Computed values

| compound | space group | case | functional | c44 [GPa] | Hill-averaged Poisson ratio | longitudinal acoustic velocity (polycrystalline average) [km s⁻¹] | isotropic aggregate V_S [km s⁻¹] | Debye temperature (elastic) [K] | lab value |
|---|---|---|---|---|---|---|---|---|---|
| TiCuAl4 | P3m1 | - | PET-OMAD-S (machine-learned potential) | 39.36 | 0.318 | 5.897 | 3.047 | 409.5 | - |
| NaGeAs | P63mc | - | PET-OMat-S (machine-learned potential) | 12.42 | 0.252 | 3.892 | 2.240 | 255.5 | - |
| NiCu3In2 | P-3m1, #164 | - | MACE-MPA-0 (machine-learned potential) | 18.64 | 0.417 | 3.972 | 1.499 | 206.2 | - |
| Hg5Se3Te2 | R3m, #160 | - | GGA-PBEsol | 11.97 | 0.366 | 2.853 | 1.310 | 139.8 | - |
| MoCuPt | I4mm, #107 | - | PET-OMAD-S (machine-learned potential) | 133.6 | 0.310 | 4.974 | 2.608 | 361.7 | - |
| PtCu2Al2 | P3m1 | - | PET-MAD-S 1.6 (machine-learned potential) | 41.88 | 0.321 | 4.824 | 2.478 | 337.4 | - |
| t-ZrO2 | - | under 20 GPa pressure | PET-OMAD-S (machine-learned potential) | 82.94 | 0.313 | 8.200 | 4.280 | 658.5 | ZrO2 (phase not stated) at ambient pressure: longitudinal speed of sound = 7020 m/s (ceramic, sample density 5.70 g/cm3), transverse speed of sound = 3660 m/s (ceramic, sample density 5.70 g/cm3); ZrO2 (tetragonal, P42/nmc) at ambient pressure: Poisson's ratio = 0.32 (ceramic) |
| BaZrWO6 | P312, #149 | - | CHGNet 0.3.0+D3(BJ) (machine-learned potential) | 22.58 | 0.344 | 4.281 | 2.086 | 276.4 | - |
| Cs4KH5 | R-3m | - | PET-OMAD-S (machine-learned potential) | 9.19 | 0.200 | 2.399 | 1.468 | 157.8 | - |
| La2Co2AlSi | P4mm, #99 | - | MACE-MPA-0 (machine-learned potential) | 18.03 | 0.246 | 3.475 | 2.017 | 242.0 | - |
| Mg3Y3RhSi2 | P-62m, #189 | - | PET-OMat-S (machine-learned potential) | 60.07 | 0.232 | 5.666 | 3.348 | 398.5 | - |
| PdPtBr6 | R-3, #148 | - | SOGGA | 9.05 | 0.369 | 2.890 | 1.317 | 153.5 | - |